A two-dimensional (2D) nanosheet of HfTi₂VSe₈ [P2/m] (layer count 2) was studied in rVV10, where its net moment equals 0.10 μB/atom.

tetragonal Heusler FeRh₂Sn was studied in DFT (LDA), where its net moment equals 0.91 μB/atom. In the lab, it shows a saturation moment per atom of 0.925 μB (tetragonally distorted Heusler, 4.2 K).

Within mBEEF, YMnFeSi2 [I-4m2] is found to have a net moment of 0.56 μB/atom.

Within DFT-PBEsol, La₃SmN₄ [Pm3̄m] is found to have a net moment of 0.63 μB/atom.

Within PBEsol+U, the (11-20) surface of RbMgCrF6 [P312] (10.5 Å film) is found to have a net moment of 0.33 μB/atom.

GdNi₃PdIn [R3m] was studied in DFT-PBEsol, where its net moment equals 1.16 μB/atom.

Sc2Ti3Mn3P4 [Pmm2] was studied in DFT (LDA), where its net moment equals 0.43 μB/atom.

Hf₂VS₆ [R3̄] was studied in WC, where its net moment equals 0.11 μB/atom.

Within PBEsol+U, an Ag₂CrO₂(101̄0) slab [P3̄m1] (10.1 Å thick) is found to have a net moment of 0.56 μB/atom.

VFePt₂ [Pmmn] was studied in DFT-r2SCAN (remark: doubtful), where its net moment equals 0.42 μB/atom.

IrCo4 [I4/m] was studied in SCAN+rVV10, where its net moment equals 1.67 μB/atom.

a UCuAs₂(100) slab [P4/nmm] (7.8 Å thick) was studied in DFT-r2SCAN, where its net moment equals 0.51 μB/atom.

Within DFT-HSE06, Fe₃Co₃NiPt [C2/m] (remark: doubtful: it relaxed to a cell whose proportions differ from the given one's by over 8%) is found to have a net moment of 2.08 μB/atom.

a Fe₄Pd₄Ni(001) slab [I4/mmm] (3.6 Å thick) was studied in DFT-HSE06, where its net moment equals 1.81 μB/atom.

Within DFT-r2SCAN, a TiIr₂RhAl₄(112̄0) slab [R3̄m] (8.5 Å thick) (remark: not the ground state) is found to have a net moment of 0.03 μB/atom.

RuRh₃Co₅ [Fmm2] was studied in DFT-r2SCAN, where its net moment equals 1.50 μB/atom.